First-principles data

La$_{2}$ScAlO$_{6}$ (Pm, #6)
functional: PET-OMat-S (machine-learned potential)
remark: without LO-TO splitting
highest-frequency Γ mode without LO–TO splitting: 699 cm^-1

NaLiFe$_{2}$O$_{4}$ (P2/m, #10)
functional: MACE-MPA-0 (machine-learned potential)
Hill shear modulus: 65.84 GPa
isotropic Young's modulus in the Voigt–Reuss–Hill (VRH) scheme: 168.0 GPa
ν$_{H}$: 0.276
longitudinal sound velocity v$_{l}$ (polycrystalline): 7.257 km/s
isotropic aggregate V$_{S}$: 4.036 km/s
elastic-constant Debye temperature T$_{D}$: 610.0 K

CoZnO2 (P-6m2)
functional: DFT (LDA)
formation energy from the elements: -1.10 eV/atom

W2S3Se, sheet, +1.5% biaxial strain in its plane
functional: hybrid DFT (HSE06)
calculated band-gap energy: 2.21 eV

gallium monotelluride, ultrathin sheet, in the GaSe lattice
functional: DFT-PBEsol
VBM depth below vacuum: 4.36 eV

TaMo$_{2}$GeSi$_{5}$ (Cm, #8)
functional: DFT-PBEsol
volume: 13.9 A^3/atom

zinc monoxide, ultrathin sheet, both in-plane lattice constants changed by +1.5%
functional: DFT (r2SCAN)
VBM depth below vacuum: 4.46 eV

BaCaGa$_{2}$Bi$_{2}$ (P2/m, #10), uniaxially strained by +2.4% along [100]
functional: DFT-PBE
DOS within ~0.2 eV of E$_{F}$: 0.363 states/eV per atom